Calculated properties

HSE06 run on SrTh2N3F (space group R-3m) finished: theoretical band-gap energy = 2.3 eV
r2SCAN, against HSE06's band edges run on SiSe2 (space group I-42d), Si-site Al (Al_{Si}) finished: dopant acceptor ionization energy E_A − E_V = 0.63 eV, ionisation energy of the defect's deepest level with respect to the closer band edge = 0.63 eV
r²SCAN run on V4C3 (space group Cmmm) finished: atomic volume = 10 Å³ per atom
HSE06 run on CsTa2O5F (space group P41212) finished: theoretical lowest direct bandgap = 5.62 eV